First-principles data

Task: estimate the r²SCAN+rVV10 result for P4/nmm LaOCl (001) covered by Im-3m Mo (110) (remark: this method failed a lab check: work of separation).
Answer: work of separation 0.712 J/m²

Q: What does r²SCAN+rVV10 give for Pbcn V2C (010) covered by Pm-3m ScPt3 (110)?
A: The work of separation is 4.53 J/m², the shortest distance across is 2.01 Å and the contact potential is 1.05 eV.